First-principles data

r²SCAN+rVV10//rev-vdW-DF2 predicts that the reaction Ru(C2H5)Cp(CO)2* → Ru(C2H4)Cp(CO)2* + H* on Ru(0001) (remark: the same calculation in rev-vdW-DF2 missed its lab check) has an ETS − EIS, with the adsorbed reactant as initial state of 0.72 eV and a transition-state energy referenced to the vapour-phase reactant of -2.60 eV.
r²SCAN+rVV10//rev-vdW-DF2 gives the decomposition of surface-bound OCHNCHO to surface-bound CHNCHO and oxygen adatom on Cu(111) (remark: the same calculation in rev-vdW-DF2 missed its lab check) an ETS − EIS, with the adsorbed reactant as initial state of 2.29 eV.
r²SCAN+rVV10//rev-vdW-DF2 gives the loss of one I atom from adsorbed AlF2I to the Al/Ir-terminated IrAl(110) surface, leaving AlF2* and I* (remark: the same calculation in rev-vdW-DF2 missed its lab check; a pose with a barely broken bond is lower; DFT didn't follow the whole path) an ETS − EIS, with the adsorbed reactant as initial state of 0.01 eV.
r²SCAN+rVV10//rev-vdW-DF2 predicts that the fragmentation of surface-bound SiClN(CH3)2 into surface-bound N(CH3)2 and SiCl on the Si-terminated (021) plane of C49-type TiSi2 (a shortest, b longest) (remark: the same calculation in rev-vdW-DF2 missed its lab check) has an ETS − EIS, with the adsorbed reactant as initial state of 0.33 eV.
r²SCAN+rVV10//rev-vdW-DF2 predicts that the reaction MoCp(CO)2(NO)* → Mo(cyclo[CCHCHCHCH])(CO)2(NO)* + H* on Mo(110) (remark: the same calculation in rev-vdW-DF2 missed its lab check; it probably has a faster way to split) has an ETS − EIS, with the adsorbed reactant as initial state of 2.06 eV and a transition-state energy referenced to the vapour-phase reactant of -4.71 eV.
RPBE//rev-vdW-DF2 gives the dissociation of adsorbed MoCl3 into adsorbed MoCl2 and Cl on Mo/N-terminated β-Mo2N(001) (remark: the top lies below the separated reactants or products) an ETS − EIS, with the adsorbed reactant as initial state of -0.01 eV.
rev-vdW-DF2 predicts that the reaction Al(N(CH3)2)(acac)* → Al(acac)* + N(CH3)2* on Al/Sc-terminated Al3Sc(111) (acac: acetylacetonate) (remark: this method missed its lab check) has an ETS − EIS, with the adsorbed reactant as initial state of 1.05 eV.
r²SCAN+rVV10//rev-vdW-DF2 gives SiCl transfer from adsorbed cyclo[CH(SiCl)CHCHCHCH] to the Si-terminated (011) surface of MnP-type RhSi (indexed with b < a < c) to leave adsorbed Cp (remark: the same calculation in rev-vdW-DF2 missed its lab check) an ETS − EIS, with the adsorbed reactant as initial state of 0.78 eV.